| Crystal | Case | Functional | Remark | Result |
|---|---|---|---|---|
| elementary step C2H6* → 2CH3* on CoAl(110) (Al/Co-terminated) | - | RPBE//rev-vdW-DF2 | not checked against measurements | reaction energy relative to isolated adsorbed species, without coadsorbate interactions 0.41 eV |
| Ir(cyclo[CH2CH2CHCHCH2CHCHCH])(EtCp) adsorbed on Al/Ir-terminated IrAl(110) | - | optB88-vdW//rev-vdW-DF2 | the same calculation in rev-vdW-DF2 missed its lab check | formation energy with Ir(s), CH4(g) and H2(g) as reference states 13.68 eV |
| WCl6 adsorbed on bare C54-TiSi2(001) | coverage 0.64 per nm², intact | optB88-vdW | the thin slab distorts; the surface is metastable, as it has a lower form; at best metastable, as a reacted form is lower in r2SCAN+rVV10 | shortest bond from adsorbate Cl to surface Ti 2.40 Å |
| hydroxylated α-Al2O3(0001) surface with 15.3 bridging OH groups per nm² | F atom (bonded to P; accepting 2 H bonds from O; one of 4 alike) of intact adsorbed PF5, surface concentration Γ = 0.73 nm⁻² | PBEsol ΔSCF on r2SCAN+rVV10 geometries | its lab check passed, but had no case like this; at best metastable, as a reacted form is lower; a bond of the surface opens | F 1s XPS binding energy referred to the vacuum level of the surface before adsorption and calibrated to a single measured peak 690.84 eV |